Computed values

Pt3Zn8 (C2/m)
functional: r2SCAN meta-GGA
interband ε2 (0.5 eV): 62
interband ε2 (0.75 eV): 48
interband ε2 (1 eV): 40
interband ε2 (1.25 eV): 29
interband ε2 (1.5 eV): 17
interband ε2 (2 eV): 14

InSb2Te (No. 12)
functional: r²SCAN+rVV10
interband ε2 (3 eV): 11
interband ε2 (5 eV): 3.7

C2GeNb4Zn (No. 187)
functional: r2SCAN meta-GGA
interband ε2 (3 eV): 18
interband ε2 (5 eV): 9.7

Bi5Ga2In5 (No. 12)
functional: r²SCAN+rVV10
interband ε2 (0.5 eV): 147
interband ε2 (0.75 eV): 95
interband ε2 (1 eV): 68
interband ε2 (1.25 eV): 53
interband ε2 (1.5 eV): 39
interband ε2 (2 eV): 23

Ba2Pd2Zn (No. 15)
functional: r2SCAN meta-GGA
interband ε2 (0.5 eV): 53
interband ε2 (0.75 eV): 36
interband ε2 (1 eV): 26
interband ε2 (1.25 eV): 19
interband ε2 (1.5 eV): 18
interband ε2 (2 eV): 12

La4Rh3 (No. 220)
functional: r2SCAN meta-GGA
interband ε2 (3 eV): 17
interband ε2 (5 eV): 7.5

LiPtIn2 (Fm-3m)
functional: r2SCAN meta-GGA
interband ε2 (3 eV): 15
interband ε2 (5 eV): 6.8

Pd4Sn3Y (No. 6)
functional: r2SCAN meta-GGA
interband ε2 (3 eV): 9.8
interband ε2 (5 eV): 7.9